Task: estimate the rev-vdW-DF2 result for the dissociation of adsorbed SiH2I2 into adsorbed SiH2I and adsorbed I on the Si-terminated (011) surface of PtSi (b < a < c setting) precovered with 17.7 Pt per nm² (1.58 nm² cell) (remark: this method missed its lab check on clean surfaces' barriers; the saddle is mainly another motion than the bond's breaking; further bonds break past the saddle).
Answer: transition-state energy referenced to the vapor-phase reactant -1.21 eV and transition-state energy relative to that on the clean surface, both referenced to the gas phase -0.73 eV

Task: estimate the rev-vdW-DF2 result for the reaction HfCpNCl* → HfCpCl* + N* on Hf/N-terminated HfN(100).
Answer: length of the breaking Hf-N bond in the transition state 3.10 Å, TS imaginary mode frequency with a frozen slab (absolute value) 73 cm-1, net Bader charge of the adsorbate at the transition state -1.29 e and zero-point energy correction to the forward activation energy -0.03 eV

Task: estimate the r2SCAN+rVV10 with HSE06 band edges result for interstitial Li (Li(i)) in Mg3CdTe4 (P-43m, cubic) (an ordered alloy) (remark: the carriers may be the host's own; a lower state may be missing; a further charge may be stable).
Answer: single stable charge state of the dopant 1 e

Task: estimate the HSE06 on r2SCAN geometries result for a Ga atom (bonded to 4 O at 1.83 to 1.87 Å) in amorphous In-Ga-O with In:Ga = 1:2 (defect-free, quenched sample 4) (remark: such values missed their lab check; a learned potential made the glass; the sign means little, as η is near 1).
Answer: ⁷¹Ga QCC (C_Q) 12.2 MHz

Task: estimate the r²SCAN result for a Ga–C defect pair (Ga(Al)–C(O)) in α-Al2O3 (R-3c, rhombohedral) (in its lowest form at each charge) (remark: not checked against measurements).
Answer: V_rel (q = -2, EF = VBM) 14.7 Å^3, charge-state -2 relaxation volume, Fermi level pinned to the conduction band edge -1.2 Å^3, rate of change of the formation energy with equibiaxial tensile strain in (001), charge -2, Fermi level at the top of the valence band -536 meV/%, strain derivative of the defect formation energy for uniaxial stress along [100] (tensile strain positive), charge state -2, EF at the VBM, minimum over defect orientations -206 meV/% and strain coefficient of the formation energy (tension positive) for uniaxial loading along [100] with free lateral relaxation, most positive over orientations, charge -2, Fermi level at EV -169 meV/%

Q: What does rev-vdW-DF2 give for a bilayer of PtSSe (Se-Pt-S from the bottom) on HfS2 in AbC AcB stacking (sites lettered from the bottom, anions in capitals, strained to a common lattice) (remark: not checked against measurements)?
A: The VB edge position relative to E_vac on the upper side is -6.560 eV and the CB edge position vs. top vacuum level is -6.065 eV.

Q: What does vdW-DF2 give for HBr on clean RuO2(110) (coverage 0.85 per nm², reacted: split into Br (on Ru) and H (on O), 1 Br-H bond opened) (remark: the same calculation in r2SCAN+rVV10 missed its lab check)?
A: The reactive adsorption energy from the gas (negative if exothermic) is -1.97 eV.

Task: estimate the r2SCAN + T-matrix and Boltzmann transport result for substitutional Ir (Ir(Ge)) in diamond-cubic Ge (Fd-3m, cubic) (neutral, 1 unpaired electron, 1e20 defects/cm³) (remark: this method missed its lab check; leaves out scattering by the defect's spin or reorientation).
Answer: average defect scattering rate of 0.5 THz phonons from the force-constant difference alone 0.12 ns⁻¹, average defect scattering rate of 1 THz phonons from the force-constant difference alone 3.0 ns⁻¹, average defect scattering rate of 1.5 THz phonons from the force-constant difference alone 54 ns⁻¹, average defect scattering rate of 2 THz phonons from the force-constant difference alone 61 ns⁻¹, average defect scattering rate of 3 THz phonons from the force-constant difference alone 53 ns⁻¹ and average defect scattering rate of 4 THz phonons from the force-constant difference alone 11 ns⁻¹

Task: estimate the r2SCAN with HSE06 band edges result for an Ir-for-Zn substitution (Ir(Zn)) in cubic ZnSe.
Answer: zero-phonon line for electron capture in charge state +1 1.62 eV, Franck–Condon relaxation energy on electron trapping by the +1 charge state 0.23 eV, average vibrational quantum for electron capture by a centre of charge +1 23 meV, Huang–Rhys factor (lower bound) for electron capture in the +1 charge state 9.8, classical electron capture barrier for charge state +1 2.12 eV and free-to-bound emission linewidth at 300 K (electron capture in charge state +1) 0.26 eV

Q: What does r2SCAN+rVV10//rev-vdW-DF2 give for HCHO(ads) → HCO(ads) + H(ads) on Ru(0001) at a PhEt precoverage of 1.3 nm⁻² (1.59 nm² cell, PhEt: ethylbenzene) (remark: the same calculation in rev-vdW-DF2 missed its lab check on clean surfaces' barriers; an adsorbed state may be short-lived)?
A: The reverse activation energy relative to the separately adsorbed products is 0.66 eV.

Q: What does DD-PBE0 on HSE06 geometries give for a Sc–O defect pair (Sc(Si)–O(C)) in 4H-SiC (P63mc, hexagonal) (4H polytype, charge 0, spin 1/2, on the hexagonal site of C and the quasi-cubic site of Si, about C1 symmetry)?
A: The sum of C atomic spin populations is 0.21 electrons, the sum of O atomic spin populations is 0.10 electrons, the sum of Sc atomic spin populations is 0.10 electrons and the sum of Si atomic spin populations is 0.60 electrons.

Q: What does HSE06 ΔSCF on r2SCAN geometries give for an In atom (with a share of the trapped electrons; neighbours O at 2.08, 2.16, 2.24 and 2.33 Å; nearest metal In at 2.91 Å; 1.9 Å from the defect) at an O vacancy with one H 2.5 Å away (charge -1; as H on metal; the missing O was bonded to 2 In, 1 Ga and 1 Zn; the metals nearest to the vacant site are In at 1.8 Å, In at 1.9 Å, Ga at 2.3 Å, Zn at 2.5 Å and Zn at 3.7 Å) in amorphous multicomponent oxide with In, Ga and Zn cations in a mole ratio of 1:3:2 (remark: not checked against measurements; a learned potential made the glass; metals trap two of the electrons, and in HSE06 such forms are almost never as stable as charge +1; without the cell's charged background, about 0.2 eV higher per unit of positive charge)?
A: The ΔBE(In 3d) relative to the In mean in the defect-free film is -0.40 eV.

Q: What does r²SCAN give for C interface diffusion at the Cu(111) ∥ α-Al2O3(0001) CSL interface (Al-terminated) (matched at 13:4 surface cells, rotated by 13.9°, Al2O3 strained by -4.2% and -4.2%) (remark: this method missed its lab check; an idealized interface; the cell's two interfaces act on each other across the thin layer)?
A: The C interstitial migration barrier along [-101] is 0.77 eV and the C interstitial migration barrier along [1-21] is 0.77 eV.

Task: estimate the r²SCAN result for a Zn atom (bonded to 4 O; 3.26 Å from the defect) at interstitial H (charge +1; as a hydroxyl; nearest metals Zn at 2.4 Å, Zn at 2.5 Å, Zn at 2.5 Å, Ga at 3.0 Å and Zn at 3.0 Å) in amorphous Ga-Zn-O with Ga:Zn = 1:1 (remark: such values missed their lab check; a learned potential made the glass; the sign means little, as η is near 1).
Answer: electric quadrupole interaction constant C_Q(⁶⁷Zn) -29.6 MHz and quadrupole asymmetry parameter η 0.93

Q: What does PBEsol on rescaled r2SCAN geometries give for interstitial N (N(i)) diffusion in Ni3Al (Pm-3m, cubic) (remark: not checked against measurements; run without spin, though r2SCAN would give the crystal moments)?
A: The classical energy barrier to three-dimensional migration (no ZPE) is 2.50 eV and the Em for 3D diffusion (incl. r2SCAN ZPE) is 2.46 eV.

Task: estimate the DD-RSH-CAM result for Pb on Ga's site in luzonite Ga3AlAs4 (P-43m) (an ordered alloy) (remark: this method missed its lab check on levels).
Answer: zero-phonon transition energy for hole capture by the q = 0 defect 1.43 eV, Franck-Condon shift dFC for capture of a hole by a center of charge 0 0.16 eV, average phonon energy for hole capture in charge state 0 28 meV, lower bound to the Huang-Rhys S factor for hole capture at a centre in charge state 0 5.7, classical barrier height Eb for nonradiative h⁺ capture at q = 0 2.56 eV and luminescence peak if a centre of charge 0 captures a hole radiatively 1.27 eV

Q: What does DD-PBE0 on HSE06 geometries give for a substitutional technetium impurity at the gallium site in monoclinic Ga2O3 (charge +1, spin 3/2, on the Ga site with 6 O at a mean 2.00 Å, about Cs symmetry, nucleus: Ga with 6 O at 1.91 to 2.13 Å, 3.14 Å from the atom with the most spin, mean of 2 alike) (remark: the isotropic part lacks core polarization)?
A: The isotropic hf interaction constant a of ⁶⁹Ga is 23.6 MHz and the ⁶⁹Ga anisotropic hyperfine parameter b (A∥ = a + 2b) is 1.05 MHz.

Task: estimate the transition-state theory with Eckart tunneling on r2SCAN-D4//ωB97X-D3(BJ) result for the gas-phase protolysis Pt(MeCp)(CH3)3 + (CH3)3CNH2 → Pt((CH3)3CNH)(MeCp)(CH3)2 + CH4 (remark: the same calculation in ωB97M-V missed its lab check on rates).
Answer: common logarithm of the high-pressure limiting rate coefficient in cm³ molecule⁻¹ s⁻¹ at 100 °C -38.3, common logarithm of the high-pressure limiting rate coefficient in cm³ molecule⁻¹ s⁻¹ at 200 °C -33.7, common logarithm of the high-pressure limiting rate coefficient in cm³ molecule⁻¹ s⁻¹ at 300 °C -30.7 and common logarithm of the high-pressure limiting rate coefficient in cm³ molecule⁻¹ s⁻¹ at 400 °C -28.4

Task: estimate the r2SCAN+rVV10 result for an orthorhombic (Pca2_1) Hf0.5Zr0.5O2(001) ferroelectric capacitor with Ti-terminated TiN(111) electrodes at zero bias (8 cation planes thick, ordered alloy, rock-salt TiN strained to fit the film, abrupt single-domain model, polarization counted from cubic fluorite, with Ta in place of all the outermost cations and 1/2 O added for each outermost cation at its top interface) (remark: not checked against measurements; such voltages were far off in lab checks, mostly with the wrong sign).
Answer: built-in bias from the top-minus-bottom electron barrier difference at zero electric displacement 0.64 V

Task: estimate the HISS result for interstitial Fe in monoclinic HfO2 (P21/c) (net spin 2 μB at charge 0 and 1 μB at charge -1) (remark: this method missed its lab check).
Answer: trap level Et − Ev (0/1−) 6.00 eV and trap depth Ec − Et (0/1−) 0.58 eV

Q: What does r²SCAN give for an In atom (bonded to 5 O; 3.93 Å from the defect) at interstitial H (charge +1; as a hydroxyl; nearest metals In at 2.5 Å, In at 2.7 Å, In at 2.7 Å, In at 2.8 Å and In at 2.9 Å) in amorphous In-Ga oxide (In:Ga = 2:1) (remark: not checked against measurements; a learned potential made the glass; without the cell's charged background, about 0.2 eV higher per unit of positive charge; with the core hole its sign may differ)?
A: The initial-state In 1s core-level shift (CLS) from the mean In binding energy in the defect-free film is 0.25 eV and the defect-induced initial-state shift in the In 1s binding energy of the same atom is 0.05 eV.

Task: estimate the LC-ωPBE-D3(BJ)/SMD//B3LYP-D4 result for the O–O-preserving pathway for Zr–N cleavage by H2O2(aq) in a ZrF3-NH2 cluster representing the oxidized surface of zirconium nitride (3 further explicit waters, etchant at 1 mol/L, a path on which the metal first binds the new group) (remark: this method missed its lab check; includes the metal's uptake of water; the metal may hold too few waters).
Answer: G(reactant complex) − G(separated reactants) at 25 °C -138.8 kJ/mol, activation free energy from the separated reactants to the first transition state (Zr–O bond formation) at 25 °C -119.3 kJ/mol, G(first intermediate) − G(separated reactants) at 25 °C (intermediate with the bond intact and a new non-water group on the metal) -125.5 kJ/mol, G_rel of the 2nd TS (3 H transfers, T = 25 °C, zero at isolated reactants) -110.6 kJ/mol, free energy of intermediate 2, with the bond unbroken and a new non-aqua ligand on the metal centre, relative to the isolated reactants at 25 °C -154.1 kJ/mol and G(TS3, Zr-N breaking) − ΣG(isolated reactants) at 25 °C -98.6 kJ/mol

Q: What does r2SCAN on r2SCAN+rVV10 geometries give for a surface Ni atom (bonded to 4 Si, and to S of the adsorbate; 0.3 Å above the adsorbate-free surface's top heavy atom) beside intact adsorbed BuSH on bare (010) surface of NiSi (space group Pnma, b < a and b < c) (coverage 0.89 per nm²) (remark: the thin slab distorts; the surface is metastable, as it has a lower form; at best metastable, as a reacted form is lower)?
A: The Bader atomic charge q(Ni) in the electronic ground state is -0.34 e and the final-state partial charge on Ni from Bader analysis, including the charge of the core hole is 0.01 e.

Task: estimate the RPBE on r2SCAN geometries result for Ge diffusing by the vacancy mechanism in RuAl (Pm-3m, cubic) (starting from Ge on Ru's site and a vacancy of Ru, whose lowest pair has Ge moved to Al's site, rich limits set by the pure elements or spontaneous vacancies, ignoring other compounds) (remark: the same calculation in r2SCAN missed its lab check; an upper bound; diffusion in real samples may be far faster).
Answer: activation energy of diffusion with equilibrium vacancies, Ru-rich 3.22 eV and activation energy of diffusion with equilibrium vacancies, Al-rich 1.95 eV

Task: estimate the r2SCAN+rVV10//rev-vdW-DF2 result for the reaction C2* → 2 C* on Mo/Si-terminated tetragonal MoSi2(110) (remark: the same calculation in rev-vdW-DF2 missed its lab check; a much lower path may exist).
Answer: Ea from the adsorbed reactant 2.24 eV

Task: estimate the r2SCAN+rVV10 result for a surface Cu atom (bonded to 8 Cu, and to Si of the adsorbate; level with the adsorbate-free surface's top heavy atom) beside reacted SiCl4 (split into Cl3Si (on Cu) and Cl (on Cu)) on bare Cu(100) (coverage 0.99 per nm²) (remark: other products may be lower).
Answer: shortest Cu–Cu bond 2.45 Å, longest Cu–Cu bond 2.58 Å and length of the Cu-Si bond to the adsorbed species 2.21 Å

Q: What does r2SCAN on HSE06 geometries give for an oxygen divacancy (V(O)–V(O)) in InGaZnO4 (P2/m, monoclinic) (Ga and Zn ordered in rows, charge +1, spin 1/2, on the O site with 3 In and 1 Zn at a mean 2.12 Å and the O site with 3 In and 1 Zn at a mean 2.12 Å, about C2h symmetry, nucleus: O with 1 Ga at 1.95 Å and 3 In at 2.18 to 2.26 Å, 2.18 Å from the atom with the most spin, mean of 4 alike) (remark: this charge is never the stable one; in a test radical the isotropic part was over 25% off the all-electron value)?
A: The ¹⁷O isotropic hyperfine coupling constant is -21.1 MHz and the electron–nuclear dipolar coupling constant T for ¹⁷O (A∥ = A_iso + 2T) is -4.49 MHz.

Task: estimate the PBE0-D3(BJ)//ωB97X-D3(BJ) result for the gas-phase oxidative addition of NH3 to RuH2(PF3)3 to form RuH3(NH2)(PF3)3 (remark: the same calculation in ωB97M-V missed its lab check on transition metals' reaction enthalpies; a species has a lower, rearranged form; a species is a high-lying triplet, not what would really form).
Answer: enthalpy change of the reaction at 298 K 258.0 kJ/mol

Q: What does rev-vdW-DF2 give for an ordered monolayer of the thiol C7H8S (R-SH → RS* + ½ H2, R = benzyl) on Mo(110) (clean surface) (4.77 molecules per nm², 2 per cell) (remark: this kind of calculation missed its lab check)?
A: The SAM thickness (uncoated surface's top atom to molecules' top atom, H atoms excluded) is 6.9 Å.

Task: estimate the HSE06 on r2SCAN+rVV10 geometries result for tetragonal (P42/nmc) HfO2 with Ti on 12.5% of the cation sites (clamped to the polar phase's (111) plane at -2% biaxial strain, in its own lowest orientation, one quasi-random Hf28Ti4O64 cell) (remark: not checked against measurements; the tetragonal cell is distorted, and is tetragonal only on average).
Answer: calculated VBM–CBM gap (counting any defect levels) 4.71 eV

Task: estimate the PBEsol on r2SCAN geometries result for the recoil ejection of O from the surface of (110) surface of aluminum, initially bare, with 13.3 oxygen atoms added per square nanometer (kick along the outward normal to the O atom, which has 2 O-Al bonds to the surface and is outermost, 0.90 nm² cell at 0 K) (remark: the same calculation in r2SCAN missed its lab check on differences between elements' cohesive energies).
Answer: unrelaxed removal energy of neutral O (all atoms fixed) 9.17 eV

Task: estimate the HSE06 result for a Si atom (bonded to 1 O at 1.66 Å and 2 C at 1.88 Å; 1.8 Å from the defect's centre; 0.9 Å into the 4H-SiC from the interface at the Si face (0001) of 4H-SiC) at a C vacancy (charge 0; 1.3 Å into the 4H-SiC from the interface at the Si face (0001) of 4H-SiC) in a stack of SiO2 on the polar faces of 4H-SiC (remark: one small model of the interface; atoms move off their sites).
Answer: Si IAO charge (ground state) 1.05 e